Formula	Space group	Case	Theory	Remark	ΔBE(Zr 3d) vs. defect-free bulk [eV]
monoclinic ZrO2	P21/c	C on O's site next to Si on Zr's site, charge +2, on the O site with 3 Zr at 2.05 to 2.16 Å, atom: Zr with 6 O at 2.04 to 2.29 Å and 1 C at 2.44 Å, 2.2 Å from the defect	PBEsol ΔSCF on r2SCAN geometries	such values missed their lab check, which had only other elements	-0.13
HfZrO4	Pc, No. 7	oxygen divacancy, polar orthorhombic phase, Hf and Zr in alternate (001) planes, charge 0, on the O site with 2 Hf at 2.12 to 2.24 Å and 2 Zr at 2.15 to 2.26 Å, atom: Zr with 5 O at 2.03 to 2.24 Å, 2.1 Å from the defect	HSE06 ΔSCF on r2SCAN geometries	such values missed their lab check, which had only other elements	-1.76